Q: What does DFT-PBEsol give for ordered NbW$_{0.5}$Mo$_{0.5}$ in C2/m, monoclinic?
A: The resistivity ρ at 300 K is 5 μΩ-cm.

Task: estimate the DFT-r2SCAN result for IrAu$_3$ in Pm$\bar{3}$m, cubic (remark: doubtful).
Answer: resistivity ρ at 300 K 17 μΩ-cm

Q: What does DFT-PBEsol give for SrPdZn$_2$ in R3m, rhombohedral?
A: The resistivity ρ at 300 K is 17 μΩ-cm.

Task: estimate the DFT-PBEsol result for Ti$_4$N$_3$O in Cmmm, orthorhombic.
Answer: resistivity ρ at 300 K 20 μΩ-cm

Q: What does DFT-PBEsol give for ordered Sr$_{0.5}$Ca$_{1.5}$Zn in P4/mmm, tetragonal?
A: The resistivity ρ at 300 K is 28 μΩ-cm.

Task: estimate the DFT-PBEsol result for Mg$_3$AgGa$_2$Al$_3$ in P$\bar{6}$2m, hexagonal.
Answer: resistivity ρ at 300 K 10 μΩ-cm

Q: What does DFT-r2SCAN give for Ru$_2$Rh in I4/mmm, tetragonal?
A: The resistivity ρ at 300 K is 8 μΩ-cm.

Q: What does DFT-PBEsol give for HfCuAl in P4/nmm, tetragonal?
A: The resistivity ρ at 300 K is 29 μΩ-cm.